Simulation summary

Formula	Symmetry	System	Method	Remark	Result
InCuSnS3	#40	-	DFT-HSE06	-	strong-absorption edge at α = 10 × 10⁴ cm⁻¹ 2.152 eV; reflectivity at 589 nm 35.90 %; n at 589 nm 3.942; imaginary part of the refractive index at 589 nm 0.420; n at 193 nm 2.186; imaginary part of the refractive index at 193 nm 1.808
W3B2	#127	neutral point defect V_W (4-fold site), 30-atom cell	MS0	-	density of states within about 0.4 eV of the Fermi energy 0.396 states/eV per atom
orthorhombic magnesium silicon nitride	#33	point defect Hf_Mg, 1 in 8	DFT-HSE06	-	lattice parameter along the a axis 5.294 Å; lattice parameter b 6.511 Å; c-axis length 4.990 Å; average distance from the impurity site to the 4 nearest atoms 2.235 Å; relative change in volume per atom 1.696 %
CaTl2Br4	C2/m	(100) surface, 12.2 Å film	r2SCAN+SOC	-	conduction band minimum below the vacuum level 2.88 eV
Ba3MnNb2O9 (barium manganese niobate)	#164	neutral point defect V_O (next to 2 Nb), 30-atom cell, from the pure elements	DFT-r2SCAN	-	ΔEf 6.44 eV
VRh3	#221	(111) surface, 4.3 Å film	DFT-PBEsol	-	work function Φ 5.05 eV
Ti3ZnC2 MAX phase	-	neutral point defect V_Ti (6-fold site), 48-atom cell	DFT-PBEsol	-	density of states within about 0.4 eV of the Fermi energy 0.585 states/eV per atom
AgH2SO5	#2	neutral point defect V_Ag (site 2 of 2), 36-atom cell, from the pure elements	DFT-HSE06	doubtful: it includes the strain energy of another functional's geometry	ΔEf 1.57 eV
Pt2PdSn6	#164	(10-10) surface, 11.8 Å film	DFT-HSE06	-	work function Φ 4.46 eV
Fe4PdPtB4	#83	-	DFT (LDA)	doubtful: it includes the strain energy of another functional's geometry	energy relative to the composition-weighted average of Fe2PdB2 and Fe2PtB2 in their P4/mbm forms 1.595 meV/atom
Cu2ZrS3	-	neutral point defect Cu_S (next to 3 Cu and 1 Zr) in a sheet, 36-atom cell	DFT-r2SCAN	-	calculated largest eigenvalue gap in the neighborhood of the Fermi level 1.073 eV; calculated occupied-unoccupied gap 0.040 eV
α-PbO2-type germanium oxide	#60	-	LAK	-	median energy of optical transitions 11.95 eV
GdNiZn	#157	-	DFT-PBEsol	-	density of states within about 0.4 eV of the Fermi energy 0.721 states/eV per atom; electron spin polarization in an energy window around EF -3.22 %; largest atomic spin magnetic moment 6.982 μB
Bi2OS2	C2/m	sheet, 2 layers	r2SCAN+D3(BJ)	-	conduction band minimum below the vacuum level 3.42 eV
Cs6OTe2	P-3	-	MVS	-	calculated largest eigenvalue gap in the neighborhood of the Fermi level 2.487 eV; calculated occupied-unoccupied gap 2.487 eV
Y2ScAu2	#127	neutral point defect V_Sc, 30-atom cell	DFT-r2SCAN	-	density of states within about 0.4 eV of the Fermi energy 1.019 states/eV per atom
Ba2UNiO6	#225	-	DFT-HSE06	-	ν (Hill average) 0.297; longitudinal sound velocity vl (polycrystalline) 5.115 km s⁻¹; transverse acoustic velocity vT in polycrystalline form 2.746 km s⁻¹; θD^el 374.8 K
2H-chromium disulfide	-	point defect Bi_Cr, 1 in 8	rVV10	-	largest atomic spin magnetic moment 1.204 μB
W4MoN5	P-6m2	Ta substituting for W (site 1 of 2), 1 in 16	DFT-r2SCAN	-	substitution energy E_sub -2.51 eV
Ti2NbCo	#123	-	DFT (LDA)	doubtful: it includes the strain energy of another functional's geometry	ΔHf -0.20 eV/atom
In2AsSb	#26	neutral point defect In_Sb, 32-atom cell, from the pure elements	DFT-r2SCAN	-	ΔEf 1.60 eV
Hg7ZnAsTe7	Cm	far pair	DFT-r2SCAN	doubtful: the reference from which the result counts may be unsound	energy change ΔE on forming the pair from isolated defects 0.004 eV
MgCu2SiSSe3	#8	-	PET-OMat-S+D3(BJ) (machine-learned potential)	-	ΔHf -0.56 eV/atom
Ba2CdAsBi	Cmc21	(100) surface, 9.4 Å film	SCAN	-	valence band maximum below the vacuum level 3.37 eV
Hf2ZrS5Te	#1	-	HSE06+D3	-	reciprocal of the direction-averaged inverse hole effective mass 0.370 mₑ; energy relative to the composition-weighted average of Hf3S5Te and Zr3S5Te in their R3 forms 0.596 meV/atom
TiCo2Al	-	(100) film, about 9 Å thick (on the ordered crystal's own axes), with Ni for the outermost Al	vdW-DF-C09	doubtful: the cells may be in different spin or electronic states, so their differences needn't come from the stated change	work function Φ 3.67 eV
LaTi2Ga4	#139	(100) surface, 6.8 Å film	HISS	-	density of states within about 0.2 eV of the Fermi energy 0.767 states/eV per atom
Ga2TeS	-	sheet	DFT-r2SCAN	-	valence band maximum below the vacuum level 5.78 eV
Mn2FePtNi2	#99	-	DFT-PBEsol	-	lowest optical phonon frequency at Γ (imaginary shown as negative) 85.27 cm^-1
BaRhPdSb2	P4/nmm	(100) surface, 4.7 Å film	DFT-HSE06	-	calculated band gap Eg 0.00 eV
CsAcS2	#160	neutral point defect Ac_Cs, 28-atom cell, from the pure elements	SevenNet-l3i5 (machine-learned potential)	-	ΔEf -0.67 eV
CrClBr2	#12	-	DFT-HSE06	-	calculated band gap Eg 2.95 eV